Simulation summary

ωB97X-D3(BJ) gives the gas-phase reaction W(CH<sub>3</sub>O)Br<sub>4</sub> + CH<sub>3</sub>OH → W(CH<sub>3</sub>O)<sub>2</sub>Br<sub>3</sub> + HBr a W-O distance (new bond in the first product) of 1.82 Å, a W-O Mayer bond order (new bond in the first product) of 1.27, a Hirshfeld charge on the W in the first product of 0.57 e, a H-Br distance (new bond in the second product) of 1.42 Å and a H-Br Mayer bond order (new bond in the second product) of 0.99.